DFT results

| compound | space group | system | theory | remark | highest-frequency Γ mode without LO–TO splitting [cm⁻¹] |
|---|---|---|---|---|---|
| rhombohedral Mg2ZrSiO6 | R3 | - | DFT (PBEsol) | without LO-TO splitting | 787 |
| Ti3Cu7 | C2/m | - | MACE-MPA-0 (machine-learned potential) | without LO-TO splitting | 256 |
| orthorhombic Fe5Al3 | Cmmm | - | MEAM (force field) | without LO-TO splitting | 432 |
| MnFeIn | Pnma | - | SevenNet-l3i5 (machine-learned potential) | doubtful: it relaxed to a cell whose proportions differ from the given one's by over 8%; without LO-TO splitting | 225 |
| CuAl3As2S2 | P-4m2 | - | DFT (PBEsol) | without LO-TO splitting | 431 |
| tetragonal Ru2AgNiAl4 | P4mm | - | PET-OMat-S (machine-learned potential) | without LO-TO splitting | 361 |
| cubic LiNbOsSn | F-43m | - | PET-OMAD-S (machine-learned potential) | without LO-TO splitting | 380 |
| hexagonal W3TiSe8 | P-6m2 | - | GFN1-xTB (tight binding) | without LO-TO splitting | 307 |
| hexagonal NbMnAl | P6_3/mmc | - | MACE-MPA-0 (machine-learned potential) | without LO-TO splitting | 334 |
| orthorhombic Fe5Pt4Co | Pmmm | - | MACE-MPA-0 (machine-learned potential) | without LO-TO splitting | 210 |
| trigonal CaCu2Te2 | P-3m1 | - | SevenNet-0 (machine-learned potential) | without LO-TO splitting | 154 |
| trigonal ZnSb2O6 | P-31m | - | DFT (PBEsol) | without LO-TO splitting | 635 |
| triclinic C14H10Br4FeS9 | P-1 | under 4 GPa | PET-OMat-S+D3(BJ) (machine-learned potential) | without LO-TO splitting | 3082 |
| monoclinic BaCa5O6 | C2/m | - | MACE-MPA-0 (machine-learned potential) | without LO-TO splitting | 455 |
| tetragonal U2PN2 | I4/mmm | - | DFT (PBEsol) | without LO-TO splitting | 577 |
| monoclinic WCoRu3 | Cm | - | PET-OMat-S (machine-learned potential) | without LO-TO splitting | 213 |
| trigonal ZrNbMo2N4 | P-3m1 | - | MACE-MPA-0 (machine-learned potential) | without LO-TO splitting | 533 |
| Y3Si | R-3m | - | PET-OMat-S (machine-learned potential) | without LO-TO splitting | 314 |
| hexagonal Fe2Mn7 | P-62m | - | PET-OMat-S (machine-learned potential) | without LO-TO splitting | 285 |
| rhombohedral ZnPb4S5 | R-3m | - | MACE-MPA-0 (machine-learned potential) | without LO-TO splitting | 257 |
| C10H4Br2N4S4 | P21/c | at 2 GPa | r2SCAN+D3(BJ) | without LO-TO splitting | 3250 |
| MnFe7 | Im-3m | - | DFT (PBEsol) | without LO-TO splitting | 340 |
| tetragonal Mn5CoZn4 | P4/mmm | - | PET-OMat-S (machine-learned potential) | doubtful: it relaxed to a cell whose proportions differ from the given one's by over 8%; without LO-TO splitting | 255 |
| monoclinic Co4Ag3Al | Cm | - | EAM (force field) | without LO-TO splitting | 314 |